When an atomically thin sheet of ordered SnS$_{0.5}$Se$_{1.5}$ (C2/m, monoclinic) (2-layer) is calculated with rSCAN (remark: doubtful), the effective mass of electrons is 0.33 m_e. When Al$_{12}$Sb$_3$PAs$_8$ (Cm, monoclinic) is calculated with DFT-PBE, the calculated energy gap is 1.27 eV. We ran DFT-PBE on ordered SnPb$_3$Se$_{2.5}$TeS$_{0.5}$ (Pm, monoclinic) (remark: doubtful: the gap is so narrow that the bands may be inverted) and found that its reciprocal of the direction-averaged inverse hole effective mass is 0.099 m_e. We ran optB88-vdW on an atomically thin sheet of ordered Hf$_{0.5}$Zr$_{0.5}$SnS$_4$ (Pm, monoclinic) (1L nanosheet) and found that its reciprocal of the direction-averaged inverse hole effective mass is 0.375 m_e. We ran PET-OMAD-S (machine-learned potential) on YScAlN$_3$(11$\bar{2}$0) surface (P3m1, trigonal) (6.4-Å-thick slab) and found that its surface energy per unit area is 2.01 J/m2. When a W dopant on a Nb site (6-fold site) in Nb$_3$B$_2$ (P4/mbm, tetragonal) (site fraction 1/18) is calculated with DFT-PBEsol, the electronic DOS in a window of about ±0.4 eV centered on the Fermi energy is 0.302 states/eV per atom. We ran WC on a neutral Hg vacancy defect in MgHgZnTe$_3$ (P3m1, trigonal) (supercell of 24 atoms) and found that its calculated largest gap near E$_F$ is 0.745 eV and its calculated energy gap between occupied and unoccupied states is 0.000 eV. We ran DFT (LDA) on Sn substituting for Sb in CuPt-ordered Ga2AsSb (R3m) (25% Sn) and found that its electronic DOS in a window of about ±0.4 eV centered on the Fermi energy is 0.162 states/eV per atom. We ran HSE06@PBE on an atomically thin sheet of ordered Sn$_{0.5}$Ge$_{0.5}$Bi$_2$Te$_4$ (C2/m, monoclinic) (1L nanosheet) and found that its calculated E$_g$^dir is 1.285 eV. When the (11-20) surface of InAlPSb (R3m) (8.5 Å film) is calculated with HSE06@PBE, the calculated energy gap is 1.71 eV. We ran SevenNet-0 (machine-learned potential) on Na$_6$Li$_2$HfO$_6$ (P1, triclinic) and found that its G$_{Hill}$ is 33.93 GPa, its VRH Young's modulus is 85.96 GPa, its maximum zone-centre phonon frequency ω$_{max}$ of the modelled cell is 598.7 1/cm, its ν (Hill average) is 0.267, its polycrystalline longitudinal elastic wave velocity v$_l$ is 5.315 km/s and its transverse elastic wave velocity in the polycrystal is 2.997 km/s. When Sn$_2$GeC$_3$Si$_4$ (Cm, monoclinic) is calculated with DFT (LDA), the electronic DOS in a window of about ±0.4 eV centered on the Fermi energy is 0.201 states/eV per atom. We ran PET-OMAD-S (machine-learned potential) on the (110) surface of zinc-blende GaSb (F-43m) (17.3 Å film) and found that its surface energy per unit area is 0.52 J/m2. When ordered Hf$_{0.5}$Zr$_{0.5}$O$_2$(001) surface (P2$_1$, monoclinic) (10.5-Å-thick slab) is calculated with DFT-PBEsol, the electron affinity is 1.47 eV. We ran HSE06@PBE on scheelite-type CaZnF$_4$(001) surface (8.2-Å-thick slab) and found that its calculated energy gap is 7.52 eV. We ran PBE+D3(BJ) on ordered Sb$_2$S$_{0.5}$Te$_{2.5}$ (P1, triclinic) and found that its cell length a is 4.209 Å, its unit-cell parameter b is 7.277 Å and its unit-cell parameter c is 10.17 Å.